Rh₂TiIn intermetallic (space group No. 123) | r2SCAN meta-GGA | plasma frequency 4.07 eV | square root of the mean-square Fermi velocity 4.15 ×10⁵ m/s | resistivity–mean free path product (ρλ) 13.9 ×10⁻¹⁶ Ω m² | minimum unscreened plasma frequency 2.73 eV | largest principal plasma frequency 5.91 eV | ρλ product along the best axis 7.41 ×10⁻¹⁶ Ω m²
hafnium tin boride Hf₆Sn₂B (space group No. 189) | r2SCAN meta-GGA | plasma frequency 3.15 eV | square root of the mean-square Fermi velocity 4.26 ×10⁵ m/s | resistivity–mean free path product (ρλ) 21.3 ×10⁻¹⁶ Ω m² | minimum unscreened plasma frequency 2.00 eV | largest principal plasma frequency 4.67 eV | ρλ product along the best axis 9.86 ×10⁻¹⁶ Ω m²
MgNiSn intermetallic (space group No. 62) | r2SCAN meta-GGA | plasma frequency 4.49 eV | square root of the mean-square Fermi velocity 6.01 ×10⁵ m/s | resistivity–mean free path product (ρλ) 15.4 ×10⁻¹⁶ Ω m² | minimum unscreened plasma frequency 4.36 eV | largest principal plasma frequency 4.75 eV | ρλ product along the best axis 13.6 ×10⁻¹⁶ Ω m²
ordered AuSn₀.₅Ge₀.₅ (space group No. 166) | r2SCAN meta-GGA | plasma frequency 9.72 eV | square root of the mean-square Fermi velocity 13.1 ×10⁵ m/s | resistivity–mean free path product (ρλ) 7.03 ×10⁻¹⁶ Ω m² | minimum unscreened plasma frequency 9.66 eV | largest principal plasma frequency 9.74 eV | ρλ product along the best axis 6.89 ×10⁻¹⁶ Ω m²
BaAuIn2Al (space group I4mm) | r2SCAN meta-GGA | plasma frequency 5.16 eV | square root of the mean-square Fermi velocity 7.92 ×10⁵ m/s | resistivity–mean free path product (ρλ) 15.2 ×10⁻¹⁶ Ω m² | minimum unscreened plasma frequency 4.75 eV | largest principal plasma frequency 5.35 eV | ρλ product along the best axis 13.6 ×10⁻¹⁶ Ω m²
ordered ScPtIn₁.₅Ga₀.₅ (space group No. 8) | r2SCAN meta-GGA | plasma frequency 3.79 eV | square root of the mean-square Fermi velocity 5.35 ×10⁵ m/s | resistivity–mean free path product (ρλ) 19.7 ×10⁻¹⁶ Ω m² | minimum unscreened plasma frequency 3.07 eV | largest principal plasma frequency 4.52 eV | ρλ product along the best axis 14.2 ×10⁻¹⁶ Ω m²
strontium zirconium nickel arsenide SrZrNi₂As₂ (space group No. 194) | r2SCAN meta-GGA | plasma frequency 3.14 eV | square root of the mean-square Fermi velocity 4.54 ×10⁵ m/s | resistivity–mean free path product (ρλ) 23.8 ×10⁻¹⁶ Ω m² | minimum unscreened plasma frequency 0.91 eV | largest principal plasma frequency 3.79 eV | ρλ product along the best axis 16.5 ×10⁻¹⁶ Ω m²
tantalum vanadium phosphide TaVP₄ (space group No. 8) | r2SCAN meta-GGA | plasma frequency 1.04 eV | square root of the mean-square Fermi velocity 3.31 ×10⁵ m/s | resistivity–mean free path product (ρλ) 175 ×10⁻¹⁶ Ω m² | minimum unscreened plasma frequency 0.61 eV | largest principal plasma frequency 1.44 eV | ρλ product along the best axis 108 ×10⁻¹⁶ Ω m²
MnCoGa₂ intermetallic (space group No. 139) | r2SCAN meta-GGA | plasma frequency 3.11 eV | square root of the mean-square Fermi velocity 4.18 ×10⁵ m/s | resistivity–mean free path product (ρλ) 22.5 ×10⁻¹⁶ Ω m² | minimum unscreened plasma frequency 2.14 eV | largest principal plasma frequency 3.50 eV | ρλ product along the best axis 17.9 ×10⁻¹⁶ Ω m²
palladium tin telluride Pd₄SnTe₅ (space group No. 12) | r2SCAN+rVV10 | plasma frequency 3.62 eV | square root of the mean-square Fermi velocity 5.30 ×10⁵ m/s | resistivity–mean free path product (ρλ) 21.8 ×10⁻¹⁶ Ω m² | minimum unscreened plasma frequency 2.45 eV | largest principal plasma frequency 4.59 eV | ρλ product along the best axis 13.8 ×10⁻¹⁶ Ω m²
Y₇Cu₃ intermetallic (space group No. 186) | r2SCAN meta-GGA | plasma frequency 1.36 eV | square root of the mean-square Fermi velocity 1.51 ×10⁵ m/s | resistivity–mean free path product (ρλ) 44.0 ×10⁻¹⁶ Ω m² | minimum unscreened plasma frequency 1.26 eV | largest principal plasma frequency 1.54 eV | ρλ product along the best axis 38.1 ×10⁻¹⁶ Ω m²
NdRhZn intermetallic (space group No. 62) | r2SCAN meta-GGA | plasma frequency 2.98 eV | square root of the mean-square Fermi velocity 3.79 ×10⁵ m/s | resistivity–mean free path product (ρλ) 22.9 ×10⁻¹⁶ Ω m² | minimum unscreened plasma frequency 2.26 eV | largest principal plasma frequency 3.73 eV | ρλ product along the best axis 14.6 ×10⁻¹⁶ Ω m²
TmV6Sn6 (space group P6/mmm) | r2SCAN meta-GGA | plasma frequency 1.92 eV | square root of the mean-square Fermi velocity 3.11 ×10⁵ m/s | resistivity–mean free path product (ρλ) 44.7 ×10⁻¹⁶ Ω m² | minimum unscreened plasma frequency 1.73 eV | largest principal plasma frequency 2.01 eV | ρλ product along the best axis 42.1 ×10⁻¹⁶ Ω m²
lithium lanthanum platinum oxide LiLa₂PtO₆ (space group No. 14) | r2SCAN meta-GGA | plasma frequency 0.63 eV | square root of the mean-square Fermi velocity 0.79 ×10⁵ m/s | resistivity–mean free path product (ρλ) 110 ×10⁻¹⁶ Ω m² | minimum unscreened plasma frequency 0.40 eV | largest principal plasma frequency 0.76 eV | ρλ product along the best axis 82.2 ×10⁻¹⁶ Ω m²
Ba₂Pt₄AuIn₃ intermetallic (space group No. 115) | r2SCAN meta-GGA | plasma frequency 4.23 eV | square root of the mean-square Fermi velocity 6.00 ×10⁵ m/s | resistivity–mean free path product (ρλ) 17.5 ×10⁻¹⁶ Ω m² | minimum unscreened plasma frequency 2.79 eV | largest principal plasma frequency 4.79 eV | ρλ product along the best axis 13.9 ×10⁻¹⁶ Ω m²
NdNiGe2 (space group Cmcm) | r2SCAN meta-GGA | plasma frequency 4.35 eV | square root of the mean-square Fermi velocity 5.63 ×10⁵ m/s | resistivity–mean free path product (ρλ) 15.9 ×10⁻¹⁶ Ω m² | minimum unscreened plasma frequency 3.38 eV | largest principal plasma frequency 4.78 eV | ρλ product along the best axis 13.5 ×10⁻¹⁶ Ω m²